Computed values

At the DFT (PBEsol) level, wurtzite-type ZnO with lithium substituted on 8.33% and aluminum on 8.33% of the cation sites (cell and ions relaxed to zero stress, single Zn<sub>40</sub>Li<sub>4</sub>Al<sub>4</sub>O<sub>48</sub> SQS cell) (remark: not checked against measurements) shows an open-circuit LA velocity along c, v<sub>L</sub>^D of 6.19 km/s.
At the DFT (PBEsol) level, wurtzite Zn0.67Mg0.33O with uncompensated vacancies on 2.08% of the O sites (stress-free, one quasi-random Zn32Mg16O47 cell) (remark: not checked against measurements) shows an open-circuit LA velocity along c, v<sub>L</sub>^D of 6.54 km/s.
According to r2SCAN meta-GGA, gadolinium-doped wurtzite Al<sub>0.83</sub>Sc<sub>0.17</sub>N (16.7% of cation sites) (cell and ions relaxed to zero stress, single Al<sub>32</sub>Sc<sub>8</sub>Gd<sub>8</sub>N<sub>48</sub> SQS cell) has an open-circuit LA velocity along c, v<sub>L</sub>^D of 7.74 km/s.
At the DFT (PBEsol) level, lanthanum-doped wurtzite AlN (8.33% of cation sites) ((0001)-oriented film at +3% biaxial strain, single Al<sub>44</sub>La<sub>4</sub>N<sub>48</sub> special quasirandom structure) (remark: not checked against measurements) shows an open-circuit LA velocity along c, v<sub>L</sub>^D of 8.92 km/s.